r2SCAN with HSE06 band edges run on luzonite Ga₀.₇₅Al₀.₂₅As (space group #215), Ga vacancy (V_Ga) (remark: further charges may be stable) finished: (2-/3-) triple acceptor level above the valence band = 0.98 eV, (2-/3-) triple acceptor level below the conduction band = 0.68 eV